amorphous InGaZnO4 of low density (5.53 g/cm³), Zn atom (bonded to 4 O; 3.62 Å from the defect) at an O vacancy (charge 0; the missing O was bonded to 1 In, 1 Ga and 2 Zn; nearest metals In at 1.9 Å, Zn at 2.0 Å, Zn at 2.2 Å, Ga at 2.3 Å and Zn at 3.6 Å)
functional: HSE06 on r2SCAN geometries
remark: such values missed their lab check; a learned potential made the glass
C_Q(⁶⁷Zn): 21.5 MHz